dissociation of adsorbed SiH<sub>4</sub> into adsorbed SiH<sub>3</sub> and H on O-precovered Mo(110) (10.7 O atoms per nm²), surface cell area 1.12 nm² | optB88-vdW//rev-vdW-DF2 (remark: the same calculation in rev-vdW-DF2 missed its lab check on clean surfaces' barriers; the layer has a lower arrangement that the search missed; any barrier to entering the layer is left out) | energy of the transition state relative to the gas-phase reactant -0.17 eV